DFT results

[transition-state theory on optB88-vdW//r²SCAN+rVV10 (no better than guessing on published processes)] bare Ru(0001) surface versus a methylated amorphous SiO₂ surface used to model SiOCH, with 2.8 Si-CH₃ and 1.4 OH per nm², initial uptake of (1-ethyl-1,4-cyclohexadiene)(ethylbenzene)ruthenium with no inhibitor, precursor partial pressure 10 Pa (remark: r2SCAN+rVV10 missed its lab check on sticking probabilities; first steps on ideal surfaces, not a film's selectivity; one patch of a glass that a learned potential made; the limits are for a further step that takes 1 s or no time; the slab may have a lower form; this approach missed its lab check on selectivity; uptake on Ru(0001) may be too high; uptake on SiOCH may be too low): lower bound on log10(r_uptake on Ru(0001) / r_uptake on SiOCH) at 150 °C = 8.7, lower bound on log10(r_uptake on Ru(0001) / r_uptake on SiOCH) at 250 °C = 8.3, lower bound on log10(r_uptake on Ru(0001) / r_uptake on SiOCH) at 350 °C = 7.9, upper limit of the common logarithm of the uptake rate on Ru(0001) divided by that on SiOCH, 150 °C = 10.7, upper limit of the common logarithm of the uptake rate on Ru(0001) divided by that on SiOCH, 250 °C = 12.4, upper limit of the common logarithm of the uptake rate on Ru(0001) divided by that on SiOCH, 350 °C = 12.8